Calculated properties

HSE06 hybrid DFT run on Sr2ScZrO6 (P21/c) (remark: doubtful: it includes the strain energy of another functional's geometry) finished: formation enthalpy = -3.06 eV atom⁻¹